First-principles data

Mg13 S6 Se7 (R-3, #148), temperature: 1200, phases: crystal by r2SCAN => AIMD crystal volume at 1200 K 20.69 Å³/atom